DFT results

At the r²SCAN level, Ag2PdRuF8 in P-1 shows a F 2p PDOS per atom integrated over occupied states of 5.6 and an occupied F 2p band center relative to the valence band maximum of -4.87 eV.
According to r²SCAN, rhombohedral Ca$_2$Pd$_3$Al in R$\bar{3}$m has a Pd 4d PDOS per atom integrated over occupied states of 9.5, an occupied Pd 4d band center relative to the Fermi level of -3.21 eV, an Al 3p PDOS per atom integrated over occupied states of 2.5 and an occupied Al 3p band center relative to the Fermi level of -2.74 eV.
According to r²SCAN, tetragonal Sr$_2$Pt$_3$ZnGe$_4$ in P$\bar{4}$m2 has a Pt 5d PDOS per atom integrated over occupied states of 9.1, an occupied Pt 5d band center relative to the Fermi level of -3.72 eV, a Zn 3d PDOS per atom integrated over occupied states of 10, an occupied Zn 3d band center relative to the Fermi level of -7.56 eV, a Ge 4s PDOS per atom integrated over occupied states of 1.6 and an occupied Ge 4s band center relative to the Fermi level of -8.87 eV.
At the r²SCAN level, cubic KBa$_4$Sb$_3$O$_{12}$ in Im$\bar{3}$m shows a Sb 5p PDOS per atom integrated over occupied states of 1.1, an occupied Sb 5p band center relative to the valence band maximum of -4.13 eV, an O 2p PDOS per atom integrated over occupied states of 5.2 and an occupied O 2p band center relative to the valence band maximum of -1.68 eV.